Computed values

Compound & Symmetry & Functional & E$_{f}$ [eV atom⁻¹] & observed \\
\hline
monoclinic RhSbO$_{4}$ & P2$_{1}$/c & r2SCAN & -1.30 & - \\
monoclinic LaN$_{2}$ & C2/c & r2SCAN & -1.05 & - \\
orthorhombic AgLaSrTe$_{3}$ & Cmcm & r2SCAN+rVV10 & -1.49 & - \\
triclinic K$_{2}$Se$_{2}$O$_{5}$ & P1 & r2SCAN & -1.33 & K2Se2O5 (phase not stated): formation enthalpy = -1250 kJ/mol, or -1.4395 eV/atom (polycrystal, 298.15 K, solution calorimetry) \\
monoclinic BiSr$_{4}$AsI$_{2}$ & P2/m & r2SCAN+rVV10 & -1.57 & - \\
trigonal In$_{3}$Ag$_{8}$Y & P3m1 & r2SCAN & -0.10 & - \\
rhombohedral Zn$_{4}$LiAs$_{3}$ & R$\bar{3}$m & r2SCAN & -0.34 & - \\
monoclinic V$_{4}$LaCa$_{3}$O$_{12}$ & Pm & r2SCAN+U & -3.03 & - \\
monoclinic MgPbCa$_{2}$Br$_{8}$ & P2/m & r2SCAN+rVV10 & -1.80 & - \\
cubic MnMo$_{3}$ & Pm$\bar{3}$n & r2SCAN & 0.06 & - \\
orthorhombic Au$_{2}$Rh$_{2}$La$_{3}$Ge$_{4}$ & Immm & r2SCAN & -0.96 & - \\
triclinic InZnF$_{4}$ & P1 & r2SCAN & -2.49 & - \\
tetragonal GaAu$_{4}$Cu$_{4}$ & I4/mmm & r2SCAN & -0.03 & - \\
monoclinic AgYSrTe$_{3}$ & P2$_{1}$/m & r2SCAN+rVV10 & -1.43 & - \\
tetragonal ScCu$_{2}$Bi$_{2}$O$_{4}$S$_{2}$ & I4/mmm & r2SCAN+rVV10 & -1.53 & - \\
La2Be2SiO7 & P-421m & r2SCAN & -3.40 & - \\
rhombohedral Sn$_{2}$Zr$_{5}$C$_{3}$ & R$\bar{3}$m & r2SCAN & -0.92 & - \\
Ca2NiGa & R3m & r2SCAN+rVV10 & -0.31 & - \\
triclinic Fe$_{2}$Rb$_{2}$Br$_{7}$ & P1 & r2SCAN+U+rVV10 & -1.18 & - \\
tetragonal CuIrSrGe$_{2}$ & I$\bar{4}$m2 & r2SCAN & -0.48 & - \\
tetragonal SnIr$_{2}$LaGe & P4/nmm & r2SCAN & -0.74 & - \\
orthorhombic IrRu$_{4}$Y$_{2}$B$_{4}$ & Fmmm & r2SCAN & -0.62 & - \\
cubic K$_{3}$SbSe$_{3}$ & P2$_{1}$3 & r2SCAN+rVV10 & -1.13 & - \\
monoclinic RuFeBr$_{6}$ & Cm & r2SCAN+U+rVV10 & -0.51 & - \\
monoclinic Zn$_{2}$Ag$_{3}$Pd$_{4}$ & C2/m & r2SCAN & -0.25 & - \\
hexagonal Pd$_{6}$CaSb$_{4}$ & P$\bar{6}$m2 & r2SCAN & -0.57 & - \\
monoclinic Pt$_{6}$RuMn & C2/m & r2SCAN & -0.21 & - \\
tetragonal SnAu$_{2}$CaGe & P4/nmm & r2SCAN & -0.48 & - \\
NaLaIn2Br6 & R3 & r2SCAN+rVV10 & -1.51 & - \\
Hf4TaRu5 & P4/mmm & r2SCAN & -0.76 & - \\
monoclinic TeAt & C2/m & r2SCAN+rVV10 & -0.02 & - \\
hexagonal Al$_{3}$FeNb$_{2}$ & P6$_{3}$/mmc & r2SCAN & -0.41 & - \\